First-principles data

PBEsol on r2SCAN geometries predicts that Sb at an Ta site in a-Ta50N32O18 (site average) (remark: not checked against measurements; a learned potential made the glass) has a substitution energy (against bulk Sb and bulk Ta) of 2.94 eV.

ωB97X-D3(BJ) gives TiH3Br + BH3 → TiH4 + BH2Br (gas-phase ligand exchange) a Ti-Br distance (reacting bond in the first reactant) of 2.31 Å, a Ti-Br Mayer bond order (reacting bond in the first reactant) of 1.13, a Hirshfeld charge on the Ti in the first reactant of 0.49 e, a B-H distance (reacting bond in the second reactant) of 1.20 Å, a B-H Mayer bond order (reacting bond in the second reactant) of 0.98 and a Hirshfeld charge on the B in the second reactant of 0.18 e.

HISS predicts that an O-vacancy defect near the HfO2(100) (orthorhombic)/Al2O3 (amorphous) interface (at a depth of 1.9 Å in amorphous Al2O3 from interface 2, 3-fold coordinated by Al) (remark: one site in one model; a metastable level in HSE06; not converged with the cell's size; a lower structure may be missing; the same calculation in HSE06 missed its lab check) has a transition level above valence band of orthorhombic HfO2 (+2/+1) of 5.15 eV.

B3LYP-D4/C-PCM gives OH⁻-mediated Ge–O cleavage of Ge(OH)3-OSiH3, a cluster model of oxidized SiGe, in aqueous solution (with 2 extra explicit water molecules and 1 M etchant, via an associative route) (remark: this method missed its lab check) a Gibbs energy rise at 25 °C (between the two points that set ωB97M-V's barrier) of 42.4 kJ/mol.